Simulation summary

When a (11-21)-oriented Hf1 Ir1 Sn1 surface (No. 189) is calculated with r²SCAN, the E_surf is 1.4 J m-2. We ran r²SCAN on a (112)-oriented silver thiophosphate surface (No. 121) and found that its E_surf is 0.3 J m-2. When a (110)-oriented Ga3 La1 O6 surface (No. 15) is calculated with r²SCAN, the E_surf is 0.9 J m-2. When a (100)-oriented anti-Th3P4-type Pr4As3 surface is calculated with r²SCAN+rVV10, the E_surf is 1.2 J m-2. When a (01-18)-oriented As1 Bi1 S1 Te2 surface (No. 160) is calculated with r²SCAN+rVV10, the E_surf is 0.3 J m-2. When a (0001)-oriented C4 Cr3 Re2 surface (No. 160) (non-spin-polarized) is calculated with PBEsol, the E_surf is 3.4 J m-2. When a (110)-oriented Fe3 Ni1 surface (No. 123) is calculated with r²SCAN, the E_surf is 2.3 J m-2. We ran r²SCAN on a (100)-oriented In1 Mg23 Sr6 surface (No. 225) and found that its E_surf is 0.6 J m-2. We ran r²SCAN on a (0001)-oriented Mn2 N1 Ru6 surface (No. 164) and found that its E_surf is 2.3 J m-2. We ran r²SCAN on a (100)-oriented Ag3 Mn1 surface (No. 221) and found that its E_surf is 1.1 J m-2. We ran r²SCAN on the (100) surface of Ge2B2O7 (C2/m) and found that its E_surf is 0.3 J m-2. When a (01-11)-oriented chlorotrifluorosilane surface (No. 160) is calculated with r²SCAN+rVV10, the E_surf is 0.1 J m-2.